HSE06 run on Hf1 O4 Zr1 (space group Pc), tungsten replacing hafnium (WHf), polar orthorhombic phase, Hf and Zr in alternate (001) planes, charge 0, spin 1, about C1 symmetry, nucleus: Hf with 7 O at 2.03 to 2.26 Å, 3.5 Å from the atom with the most spin (remark: hardly checked against measurements for such a metal; the isotropic part lacks core polarization) finished: ¹⁷⁷Hf HFC principal value Aii (lowest in magnitude) = 6.31 MHz, intermediate-magnitude principal value of the ¹⁷⁷Hf hyperfine tensor = 6.71 MHz, largest-magnitude principal value of the ¹⁷⁷Hf hyperfine tensor = 7.47 MHz
HSE06 run on monoclinic HfO2 (space group P21/c), niobium replacing hafnium adjacent to tin replacing hafnium (NbHf–SnHf), charge 0, spin 1/2, about C1 symmetry, nucleus: Hf with 7 O at 2.05 to 2.25 Å, 3.4 Å from the atom with the most spin (remark: hardly checked against measurements for such a metal; the isotropic part lacks core polarization) finished: ¹⁷⁷Hf HFC principal value Aii (lowest in magnitude) = 7.15 MHz, intermediate-magnitude principal value of the ¹⁷⁷Hf hyperfine tensor = 7.99 MHz, largest-magnitude principal value of the ¹⁷⁷Hf hyperfine tensor = 9.20 MHz